At the DFT-r2SCAN level, AlPdTi2 (P4/mmm, no. 123) shows an average net Bader charge per Ti atom of 1.02 e, an average net Bader charge per Pd atom of -2.14 e and an average net Bader charge per Al atom of 0.10 e.
According to DFT-r2SCAN, CuPd9Sb2 (P4/mmm, no. 123) has a L* of 84, a redness (a*) of 0.00, a colour coordinate b* of 1 and a C*_ab of 1.
At the DFT-r2SCAN level, MgRu6Ta5 (Immm, no. 71) shows a principal EFG component V_zz at the Mg site of -0.12 ×10²¹ V/m², a quadrupole asymmetry parameter for magnesium of 0.20, an absolute value of eQV_zz/h at the magnesium nucleus of 0.579 MHz and a highest ν_NQR(Mg) of 0.172 MHz.
According to DFT-r2SCAN, IrO12Sm6 (R-3, no. 148) (remark: 4f levels left out) has a ΔE_hull of 0.0 meV per atom, a crystal density of 7.76 g/cm3, a μ_net without 4f moments of 0.00 μB per formula unit and a formation enthalpy with spin-orbit coupling of -3.150 eV per atom.
According to r2SCAN shifted to the HSE06 gap, Ge3O11Pb5 (P3, no. 143) has a refractive index for 589 nm light polarised normal to the c axis of 2.11 and an index of refraction along c at a wavelength of 589 nm of 2.12. When it is measured, the refractive index is 2.116 (single crystal, at 633 nm, in the basal plane) and the refractive index is 2.142 (mean index).
According to DFT-r2SCAN, Li4ScIn3Si8O24 (P2) has an average atomic basin volume of lithium from Bader analysis of 3.4 Å3, an average atomic basin volume of scandium from Bader analysis of 8.3 Å3, an average atomic basin volume of indium from Bader analysis of 11.3 Å3, an average atomic basin volume of silicon from Bader analysis of 2.8 Å3 and an average atomic basin volume of oxygen from Bader analysis of 15.4 Å3.
According to DFT-r2SCAN, ScFe4P2 (P42/mnm) has a D(E_F) of 0.62 per eV per atom.
At the DFT-r2SCAN level, La3P2Rh9 (P-3m1, no. 164) shows a magnetic moment of 0.07 μ_B/atom.